First-principles data

## KScHf2O6 [Amm2, #38]
GGA-PBEsol results
remark: doubtful
effective mass of electrons: 1.86 m₀

## GaBP2 [R3m]
rSCAN results
V/N: 16.0 Å³/atom

## Ba2CaTi3O9 [Amm2, #38], -1.5% (001) biaxial strain
rigid-ion Morse (force field) results
remark: doubtful
V/N: 12.1 Å³/atom

## Rb2TeCl3I3 [R3m, #160]
GGA-PBE results
remark: doubtful: it includes the strain energy of another functional's geometry
formation energy: -1.32 eV per atom

## MnSnNP [P3m1, #156], -0.5% [1-100] uniaxial strain
GGA-PBEsol results
magnetization M: 0.47 Bohr magnetons per atom

## B2NAs [P-4m2, #115], cell parameters taken from B2NP
PW91 results
softest optical mode frequency at q = 0 (negative if unstable): 308.7 cm-1

## SiGe [P3m1, #156], +1.2% [11-20] uniaxial strain
GGA-PBEsol results
average lateral strain: -0.243 %

## MgZnSe2 [R3m, #160]
PET-OMat-S (machine-learned potential) results
formation energy: -0.97 eV per atom

## AuCu7O4 [C2/m, #12]
GGA-PBE results
formation energy: -0.31 eV per atom

## Ga4TeSe3 [P3m1, #156], -2% (0001) biaxial strain
PBE+D3(BJ) results
softest optical mode frequency at q = 0 (negative if unstable): 18.59 cm-1

## GaSbSTe2 [R3m, #160]
PBE+D3(BJ) results
remark: without LO-TO splitting
top zone-centre optical mode: 229 cm-1

## BaSr2Zr3O9 [P-3m1, #164]
GGA-PBEsol results
V/N: 14.2 Å³/atom

## RbOs2O6 [Fd-3m], +3% uniaxial strain along [001], other dimensions held
PET-MAD-S 1.6 (machine-learned potential) results
energy difference ΔE with respect to the unstrained lattice: 8.478 meV per atom
uniaxial stress (+ tensile, − compressive): 6.108 GPa

## NbWMo2S8 [Imm2], +0.5% biaxial strain in the (010) plane
r2SCAN+D3(BJ) results
longest S–X distance (X = first-shell neighbor): 2.462 Å
perpendicular strain ε⊥ along the (010) normal: -0.150 %

## GaAlN2 [R3m, #160], +3% (0001) biaxial strain, out-of-plane dimension fixed
GGA-PBE results
mean nearest-neighbour (NN) spacing: 1.949 Å
shortest Ga–neighbor distance in the first coordination shell: 1.998 Å
longest Ga–X distance (X = first-shell neighbor): 1.999 Å

## Cr3TaCN3 [P3m1, #156]
GGA-PBEsol results
remark: without LO-TO splitting
top zone-centre optical mode: 750 cm-1

## 8H-ZnS [P63mc]
r²SCAN results
softest optical mode frequency at q = 0 (negative if unstable): 33.74 cm-1
mean clamped-ion dielectric constant: 5.424
polarization-averaged long-wavelength refractive index: 2.329
refractive index difference ne − no: 0.006
experiment: ZnS (phase not stated): electronic permittivity = 5.14 (298 K), refractive index = 2.4 (Ag-activated); ZnS (wurtzite, P63mc): size of the birefringence = 0.004 (single crystal, at 1400 nm)

## InAl4P3As2 [R3m, #160], +2.4% (0001) biaxial strain
GFN1-xTB (tight binding) results
energy difference ΔE with respect to the unstrained lattice: 10.21 meV per atom
mean in-plane stress (negative in compression): 2.946 GPa

## Ca2MnCuO6 [P4/mmm, #123]
PET-OMat-S (machine-learned potential) results
bulk modulus B0: 135 GPa

## ε-tungsten hemicarbide
MACE-MPA-0 (machine-learned potential) results
formation energy: -0.08 eV per atom
experiment: W2C (phase not stated): formation enthalpy = -6.3 kcal/mol (298 K, combustion calorimetry)

## L12 FeNi3
revPBE results
total density of states (TDOS) at EF: 0.822 states/eV per atom
average vF: 2.855 10⁵ m/s
spin polarisation in the vicinity of the Fermi level: -61.70 %
highest spin magnetic moment among all atomic sites: 2.963 μB
experiment: ordered moment = 2.99 μB (Cu3Au type, for Fe, ordered state)

## Sb2Se3 [Pnma], -1% biaxial strain in the (100) plane
LDA results
remark: doubtful
effective mass of electrons: 0.29 m₀
experiment: unstrained Sb2Se3 (Pnma): electron mass = 2.2 m_e

## trizinc diantimonide [Pn-3m, #224]
GGA-PBEsol results
V/N: 24.4 Å³/atom

## In2AlGaAs4 [Pm, #6], +1% [100] uniaxial strain
SevenNet-l3i5 (machine-learned potential) results
energy difference ΔE with respect to the unstrained lattice: 0.564 meV per atom
uniaxial stress (+ tensile, − compressive): 0.688 GPa

## NaAgH2O2 [Pma2, #28], -1.2% (010) biaxial strain
GGA-PBEsol results
V/N: 10.0 Å³/atom

## Sc2CuSiN4 [P-6m2]
GGA-PBEsol results
formation energy: -0.83 eV per atom

## HfZrC2 [Fd-3m, #227]
GGA-PBEsol results
V/N: 12.5 Å³/atom

## SrPbTi2O6 [P4/mmm], +2.4% biaxial strain in the (001) plane
HSE results
theoretical lowest direct band-gap energy E_dir: 3.283 eV

## TiTaC2 [Imma]
GGA-PBEsol results
D(E) averaged from about 0.4 eV below to about 0.4 eV above EF: 0.290 states/eV per atom
ΔE relative to the R-3m configuration: -3.522 meV per atom

## Cr3Rh2Sn2 [P63/mmc]
GGA-PBE results
V/N: 17.3 Å³/atom

## Ti6IrAu [Pm-3, #200]
LDA results
remark: doubtful: it includes the strain energy of another functional's geometry
formation energy: -0.51 eV per atom

## indium pyrosilicate [C2/m, #12]
PBE0@PBE results
theoretical lowest direct band-gap energy E_dir: 5.210 eV